{"compound": "WRh (101)", "space_group": "#123", "system": "11.2 Å thick film", "method": "PET-OMAD-S (machine-learned potential)", "surface energy [J/m2]": 2.6}
{"compound": "MoPt2-type WPt2", "system": "calcium dopant on a platinum site, x_Ca = 5.56%", "method": "LDA", "density of states within about 0.4 eV of the Fermi level [states/eV per atom]": 0.598}
{"compound": "HfTa5N6", "space_group": "#164", "system": "neutral nitrogen self-interstitial, 48-site supercell, all Δμ = 0 relative to the elemental phases", "method": "HSE06", "remark": "doubtful: it includes the strain energy of another functional's geometry", "defect formation energy [eV]": 3.2}
{"compound": "MgSnSb2", "space_group": "I-42d", "system": "(110) surface, 4.6 Å film", "method": "HSE06", "calculated smallest direct gap [eV]": 1.410}
{"compound": "HfNb5C4", "space_group": "#2", "system": "neutral missing carbon atom (next to 1 Hf and 5 Nb), 30-atom supercell", "method": "r2SCAN", "mean outward shift of the defect site's first shell of neighbours [Å]": 0.032, "largest shift of a host atom [Å]": 0.080}
{"compound": "Ga-III", "space_group": "I4/mmm", "system": "(101) surface, 9.5 Å film", "measured": "Ga (phase not stated): work function = 4.2 eV (polycrystal or average over low-index faces)", "method": "PBEsol", "work function [eV]": 4.0}
{"compound": "Pb8Bi4I3Br", "space_group": "#166", "method": "r2SCAN", "volume [Å³/atom]": 37}
{"compound": "CsTlTe", "space_group": "P3m1", "system": "(11-20) surface, 14.9 Å film", "method": "HSE06", "mean distance to the nearest neighbour [Å]": 3.349, "distance between the film's outermost nuclei [Å]": 13.10, "shortest distance between two atoms [Å]": 3.107}
{"compound": "IrRh3", "space_group": "I4/mmm", "system": "(100) surface, 7.6 Å film", "method": "r2SCAN+SOC", "work function [eV]": 5.2}
{"compound": "Pd5Cu4 (101)", "space_group": "#139", "system": "13.4 Å thick film", "method": "HSE03", "density of states within about 0.2 eV of the Fermi level [states/eV per atom]": 0.445}
{"compound": "Tl2Se5", "space_group": "#12", "method": "HSE06", "volume [Å³/atom]": 29}
{"compound": "Ti2GaC", "space_group": "#166", "system": "neutral missing carbon atom, 28-site supercell, all Δμ = 0 relative to the elemental phases", "method": "r2SCAN+SOC", "remark": "doubtful: it includes the strain energy of another functional's geometry", "defect formation energy [eV]": 3.4}
{"compound": "Ru2Co4NiPtAl8", "space_group": "I4/mmm", "method": "r2SCAN", "density of states within about 0.4 eV of the Fermi level [states/eV per atom]": 0.358, "shear modulus (Hill average) [GPa]": 112.0, "Young's modulus (Hill average) [GPa]": 283.3, "highest zone-centre vibration of the computed cell [cm⁻¹]": 455.2, "energy of mixing from RuCo2NiAl4 and RuCo2PtAl4 in the P4/mmm structure [meV/atom]": 1.672, "Poisson's ratio (Hill average)": 0.264}
{"compound": "Ge3Si2C", "space_group": "#156", "system": "neutral missing germanium atom (next to 3 Ge and 1 Si), 24-atom supercell", "method": "r2SCAN", "mean outward shift of the defect site's first shell of neighbours [Å]": -0.318, "largest shift of a host atom [Å]": 0.347}
{"compound": "NiAl4", "space_group": "#139", "method": "r2SCAN", "remark": "doubtful", "density of states within about 0.4 eV of the Fermi level [states/eV per atom]": 0.368}
{"compound": "MnPdAu4Ni6", "space_group": "#25", "method": "PBEsol", "mean distance from Au to its 12 nearest neighbours [Å]": 2.702}
{"compound": "PdRhSe3", "space_group": "R-3", "system": "Nb substituting for Rh, 1 in 6", "method": "PBEsol", "density of states within about 0.4 eV of the Fermi level [states/eV per atom]": 0.561}
{"compound": "La2GeI2", "space_group": "#164", "system": "two-dimensional crystal, 1L", "method": "HISS", "mean electron mass [m_e]": 0.27}
{"compound": "Ru2Al3", "space_group": "I4/mmm", "system": "Ni substituting for Al (next to 9 Al and 5 Ru), 1 in 27", "method": "r2SCAN+rVV10", "density of states within about 0.4 eV of the Fermi level [states/eV per atom]": 0.403}
{"compound": "Zr4H3F", "space_group": "I-42m", "method": "r2SCAN", "density [g/cm³]": 5.787, "mean distance to the nearest neighbour [Å]": 2.050, "lattice constant a [Å]": 4.695, "lattice constant c [Å]": 10.07, "mean distance from H to its 4 nearest neighbours [Å]": 2.058, "mean distance from F to its 4 nearest neighbours [Å]": 2.165}
{"compound": "YHf4Co5 (101)", "space_group": "#123", "system": "9.2 Å thick film", "method": "r2SCAN", "surface energy [J/m2]": 2.4}
{"compound": "Pd5Ag2Te", "space_group": "#107", "system": "neutral missing tellurium atom, 32-site supercell, all Δμ = 0 relative to the elemental phases", "method": "PET-MAD-S 1.6 (machine-learned potential)", "defect formation energy [eV]": 3.2}
{"compound": "HMnNiO3", "space_group": "#36", "system": "gold dopant on a manganese site, substitution level 1/4", "method": "HSE06", "calculated widest gap near the Fermi level [eV]": 3.261, "calculated gap between filled and empty levels [eV]": 3.261, "net spin moment of the cell [μB]": 4, "largest spin moment on one atom [μB]": 3.451}
{"compound": "AgSn5 (010)", "space_group": "#65", "system": "14.7 Å thick film", "method": "WC", "remark": "doubtful", "density of states within about 0.2 eV of the Fermi level [states/eV per atom]": 0.458}